formula	system	functional	remark	⁶⁷Zn quadrupole coupling constant (C_Q) [MHz]
amorphous InGaZnO4 (cooled at 270 K/ps)	Zn atom (bonded to 4 O; 3.07 Å from the defect) at interstitial H (charge +1; as a hydroxyl; nearest metals Zn at 2.3 Å, In at 2.5 Å, Zn at 2.8 Å, In at 2.9 Å and Zn at 3.1 Å)	HSE06 on r²SCAN geometries	such values missed their lab check; a learned potential made the glass	-21.2